According to HSE06, MgOHF in Pnma, No. 62 has a theoretical least direct gap of 6.89 eV.
At the r2SCANh level, rhombohedral GeTe shows a theoretical least direct gap of 1.20 eV, a density of 5.91 g/cm³ and an energy above competing phases of 45 meV/atom. In the lab, it shows a density of 6.19 g/cm³ (rhombohedral).
According to HSE06, Ti3PbO7 in P2_1/m, No. 11 has a theoretical least direct gap of 3.79 eV, a density of 5.77 g/cm³ and an energy above competing phases of -3 meV/atom. Experimentally, Ti3PbO7 (P21/m) has a density of 5.79 g/cm³ (monoclinic).
According to HSE06, double perovskite RuGdSr2O6 has a theoretical least direct gap of 2.51 eV.
According to HSE06, PS2 in P2_1, No. 4 has a theoretical least direct gap of 2.37 eV.
At the HSE06 level, Bi6TeO12 in R-3, No. 148 shows a theoretical least direct gap of 3.73 eV.
According to HSE06, VMg4O5 in C2/m, No. 12 has a theoretical least direct gap of 3.43 eV, a density of 4.02 g/cm³ and an energy above competing phases of 1 meV/atom.
According to HSE06, NbCoLaCaO6 in Pc, No. 7 has a theoretical least direct gap of 3.90 eV.
At the HSE06 level, RuInBa2O6 in P-3m1, No. 164 shows a theoretical least direct gap of 2.65 eV.
According to HSE06, YNa2RbI6 in R3, No. 146 has a theoretical least direct gap of 4.52 eV.
According to HSE06, chalcopyrite SnBeP2 has a theoretical least direct gap of 1.73 eV.
According to HSE06, WMnYKO6 in P2_1, No. 4 has a theoretical least direct gap of 3.48 eV and a theoretical band gap with spin-orbit coupling of 3.30 eV.